DFT results

When the reaction H2S(g) → SH* + H* (dissociative adsorption; SH goes to the Ga atom and H to the P atom) at two bonded surface atoms (bare Ga and bare P) on clean GaP(110) (1.25 nm² cell) is calculated with r2SCAN+rVV10 (remark: not checked against measurements), the adsorption energy before reaction (negative if bound) is -0.96 eV and the reaction energy (from the separated reactants to the product) is -1.25 eV. We ran r2SCAN+rVV10 on a C atom (bonded to 3 H and Si; one of 2 alike) of intact adsorbed SiMe2(NMe2)2 on bare Si0.5Ge0.5(100), with buckled dimers (p(2×2)) (coverage 0.82 per nm²) (remark: one random arrangement of the alloy; at best metastable, as a reacted form is lower) and found that its bond length C-H is 1.09 Å, its bond length C-Si is 1.85 Å and its height above the adsorbate-free surface's top heavy atom is 1.7 Å.